DFT results

Within PBE+D3(BJ), hcp zinc (P6$_{3}$/mmc) (-1% [0001] uniaxial strain) is found to have a mean density of states in a window of roughly ±0.2 eV centred on E$_{F}$ of 0.181 states/eV per atom, an average electron speed at the Fermi level of 14.57 10⁵ m/s, a strain energy of 0.757 meV per atom and a uniaxial stress (tension positive) of -1.282 GPa.